DFT results

r2SCAN+D3(BJ) gives V(In)× (site 7 of 7) in In7PAs4Sb2 (R3m, rhombohedral) (42-atom cell) (remark: doubtful: the moment doesn't fit the electron count, so bands are partly filled on this k-mesh) a calculated highest occupied to lowest unoccupied eigenvalue gap of 0.000 eV.
AM05 predicts that Bi substituting for Pb (site 3 of 4) in Pb4SnSe2Te3 (Fmm2) (1 in 12) has a calculated highest occupied to lowest unoccupied eigenvalue gap of 0.000 eV.
hybrid DFT (HSE06) gives Si substituting for P (site 4 of 5) in In4Al2NP5 (Pm) (1 in 10) a calculated highest occupied to lowest unoccupied eigenvalue gap of 0.000 eV.
HSE06+D3(BJ) gives Sb(S) (site 2 of 5) in Sn2Pt2S5Se3 (Pm, monoclinic) (1 in 10) a calculated highest occupied to lowest unoccupied eigenvalue gap of 0.000 eV.
hybrid DFT (HSE06) predicts that Bi(Hf) in HfPtSi (Pnma, orthorhombic) (1 in 8) has a calculated highest occupied to lowest unoccupied eigenvalue gap of 0.000 eV.
hybrid DFT (HSE06) gives Cd4ZnS4Te (Cm, monoclinic) a calculated highest occupied to lowest unoccupied eigenvalue gap of 0.555 eV.
hybrid DFT (HSE06) gives rhombohedral graphite (C) (R-3m, rhombohedral) a calculated highest occupied to lowest unoccupied eigenvalue gap of 0.047 eV.
hybrid DFT (HSE06) predicts that Pb(Al) in Ti4AlN3 MAX phase (12.5% Pb) has a calculated highest occupied to lowest unoccupied eigenvalue gap of 0.000 eV.
hybrid DFT (HSE06) predicts that S(F) (site 2 of 4) in BaBr2F8 (I-4, tetragonal) (1 in 32) has a calculated highest occupied to lowest unoccupied eigenvalue gap of 2.530 eV, a total spin moment m_s of the cell of 1 Bohr magnetons and a largest local magnetic moment (spin contribution) of 0.498 Bohr magnetons.
CAM-B3LYP gives Ga substituting for Si in Lu2SiO5 (P21/c) (1 in 4) a calculated highest occupied to lowest unoccupied eigenvalue gap of 5.223 eV, a total spin moment m_s of the cell of 1 Bohr magnetons and a largest local magnetic moment (spin contribution) of 0.589 Bohr magnetons.
DFT (r2SCAN) gives V(N)× (site 4 of 5) in Ga3Al3N5P (Pm, monoclinic) (24-atom cell) a calculated highest occupied to lowest unoccupied eigenvalue gap of 0.000 eV.
hybrid DFT (HSE06) predicts that a neutral Sb vacancy (next to 2 Al and 2 Ga) in Ga5AlAs4Sb2 (Pmm2) (24-atom cell) has a calculated highest occupied to lowest unoccupied eigenvalue gap of 0.000 eV.
hybrid DFT (HSE06) gives AgSbTe2 (I41/amd, tetragonal) a calculated highest occupied to lowest unoccupied eigenvalue gap of 0.000 eV.
hybrid DFT (HSE06) predicts that V(As)× (site 4 of 6) in In8PAs6Sb (Cm, monoclinic) (32-atom cell) has a calculated highest occupied to lowest unoccupied eigenvalue gap of 0.000 eV.
HSE03 gives a neutral In vacancy (next to 1 As and 3 Sb) in InAlAsSb (R3m) (32-atom cell) a calculated highest occupied to lowest unoccupied eigenvalue gap of 0.000 eV.
PBEsol+U predicts that Ca(W) in BaWO4 (C2/c, monoclinic) (1 in 4) has a calculated highest occupied to lowest unoccupied eigenvalue gap of 0.285 eV.
DFT (r2SCAN) gives Cu8Zn4Sn4SeS15 (Cm, monoclinic) a calculated highest occupied to lowest unoccupied eigenvalue gap of 0.361 eV.
hybrid DFT (HSE06) predicts that NbAs (I41md, tetragonal) has a calculated highest occupied to lowest unoccupied eigenvalue gap of 0.000 eV.
r2SCAN+rVV10 gives Ag(Te) in h-GaTe (1 in 16) a calculated highest occupied to lowest unoccupied eigenvalue gap of 0.000 eV.
DFT (LDA) predicts that Pb3Sn2S2Te3 (Cm, monoclinic) has a calculated highest occupied to lowest unoccupied eigenvalue gap of 0.017 eV.
hybrid DFT (HSE06) gives V(Sb)× in YCd2SbO6 (R3, rhombohedral) (40-atom cell) a calculated highest occupied to lowest unoccupied eigenvalue gap of 1.093 eV, a total spin moment m_s of the cell of 5 Bohr magnetons and a largest local magnetic moment (spin contribution) of 0.828 Bohr magnetons.
SOGGA predicts that V(As)× (site 7 of 8) in In4Ga3AlAs8 (Pm, monoclinic) (32-atom cell) has a calculated highest occupied to lowest unoccupied eigenvalue gap of 0.000 eV.
DFT-PBEsol gives Au(Ge) in alpha-GeTe (1 in 16) a calculated highest occupied to lowest unoccupied eigenvalue gap of 0.000 eV.
HISS predicts that KCeSiS4 (P21/m) has a calculated highest occupied to lowest unoccupied eigenvalue gap of 3.930 eV and a largest local magnetic moment (spin contribution) of 0.985 Bohr magnetons.
PBEsol+D3(BJ) predicts that Te(Cl) in Cs2AgInCl6 (I4/mmm, tetragonal) (1 in 18) has a calculated highest occupied to lowest unoccupied eigenvalue gap of 0.000 eV.
hybrid DFT (HSE06) gives N(O) (5-fold site) in Sr2ScNbO6 (C2/m, monoclinic) (1 in 24) a calculated highest occupied to lowest unoccupied eigenvalue gap of 2.038 eV, a total spin moment m_s of the cell of 1 Bohr magnetons and a largest local magnetic moment (spin contribution) of 0.681 Bohr magnetons.
DFT (r2SCAN) gives C substituting for N (next to 1 Mg, 2 Sc and 1 Sn) in MgScSnN3 (Cc) (1 in 24) a calculated highest occupied to lowest unoccupied eigenvalue gap of 0.893 eV.
DFT-PBEsol predicts that C(Al) in Al6Ge5 (R-3c, rhombohedral) (2.78% C) has a calculated highest occupied to lowest unoccupied eigenvalue gap of 0.000 eV.
BEEF-vdW predicts that a free-standing 2D crystal of Hf2S3Te has a calculated highest occupied to lowest unoccupied eigenvalue gap of 0.162 eV.
hybrid DFT (HSE06) gives Mn substituting for Cu in CuBC4N4 (P-43m) (1 in 4) (remark: doubtful: the run may have ended in a false, metastable or unconverged electronic or spin state) a calculated highest occupied to lowest unoccupied eigenvalue gap of 0.476 eV.
HISS gives Br(Se) in a sheet of SnZnSSe (25% Br) a calculated highest occupied to lowest unoccupied eigenvalue gap of 0.569 eV, a total spin moment m_s of the cell of 1 Bohr magnetons and a largest local magnetic moment (spin contribution) of 0.150 Bohr magnetons.
hybrid DFT (HSE06) gives Sb substituting for Se (next to 3 Mg and 1 Zn) in Mg2CdZn2Se5 (Imm2) (2.86% Sb) a calculated highest occupied to lowest unoccupied eigenvalue gap of 1.190 eV, a total spin moment m_s of the cell of 1 Bohr magnetons and a largest local magnetic moment (spin contribution) of 0.454 Bohr magnetons.